First-principles data

MgSn (Pmmn) / r2SCAN / V/N 24.2 Å³ per atom
Y5Ge2Bi2 (Cmce) / r2SCAN+rVV10 / V/N 27.0 Å³ per atom
SrIrGa₂ (P6₃/mmc) / r2SCAN / V/N 21.7 Å³ per atom
SrZn₂Ga₆ (P4/mmm) / r2SCAN / V/N 19.5 Å³ per atom
TiCo₅ (Cmmm) / r2SCAN / V/N 11.4 Å³ per atom
BaAuSbSe₃ (P2₁/m) / r2SCAN+rVV10 / V/N 27.5 Å³ per atom
Sr₂PtO₄ (Pbam) / r2SCAN / V/N 14.3 Å³ per atom
YZrPd2 (P4/mmm) / r2SCAN / V/N 20.2 Å³ per atom